rutile germanium oxide (space group P4_2/mnm), Hg_Ge, charge -1, spin 1/2, about D2h symmetry, nucleus: Ge with 6 O at 1.78 to 1.93 Å, 3.5 Å from the atom with the most spin, mean of 4 alike by PBEsol on HSE06 geometries => ⁷³Ge NQCC (eQV_zz/h) 40.9 MHz, atomic spin population (Voronoi partitioning) 0.000 electrons